First-principles data

Crystal, Symmetry, Method, Result
hexagonal Tl3BO3, P6_3/m, HSEsol, calculated min. direct gap 2.10 eV; calculated E_gap with SO coupling 1.90 eV; crystal density 8.24 g/cm3; formation energy with respect to competing phases -35 meV/atom
tetragonal Li3AsO4, I-42m, r2SCAN meta-GGA, magnetic moment 0.00 μ_B/atom
tetragonal TiFeNiAl, P4/nmm, r2SCAN meta-GGA, crystal density 6.42 g/cm3; formation energy with respect to competing phases -37 meV/atom; atomisation energy per atom 4.92 eV atom⁻¹; Fermi-level density of states 0.34 per eV per atom
cubic Cs2AgFeCl6, Fm-3m, r2SCAN+rVV10, crystal density 4.03 g/cm3; atomisation energy per atom 3.39 eV atom⁻¹